First-principles data

Task: estimate the VASP (PBEsol with hybrid band edges) result for 4H-SiC with aluminum and tin doping concentrations of 10^20.5 and 10^17.2 cm^-3, respectively, grown at 2200 °C, an anion share of 1 and a hydrogen pressure of 10^−1 bar (remark: hydrogen from H2 or its compound with the anion, whichever gives it the lower chemical potential).
Answer: log10 hole carrier concentration (cm-3) 18.20 and supersaturation of the dopant 0.116 eV

Task: estimate the HSE result for K3MoO4(OH) [Cc].
Answer: calculated electronic band gap 5.20 eV

Q: What does r²SCAN+rVV10 give for a (111)-oriented surface of Pd3Pb [Pm-3m, no. 221]?
A: The γ_surf is 1.42 J m-2.

Q: What does VASP (r²SCAN) give for GaP with 1.2×10¹⁵ cm⁻³ Mg at +0.45% strain (remark: the next with an even envelope)?
A: The spacing to the next energy level is 26.0 meV.

Task: estimate the Quantum ESPRESSO (PBE, charged gate) result for the Si2Ge1Si1 slab terminated by H on the first face and NC on the opposite face, with +1% strain and 24.5×10¹² holes/cm².
Answer: bandgap Stark shift -103 meV

Task: estimate the VASP (PBE, half hole) result for a surface of NC-Si-Si-H dimer units.
Answer: core-level shift (CLS) of N 1s -0.98 eV, left-atom Si 2p core level shift 0.62 eV and ΔBE(Si 2p, right atom) 0.23 eV

Q: What does GGA-PBE give for a (001)-oriented surface of ZrSiTe [P4/nmm, no. 129]?
A: The γ_surf is 0.03 J m-2.

Task: estimate the GGA-PBE result for NaBa2 [I4/mmm, no. 139].
Answer: E_form 0.01 eV per atom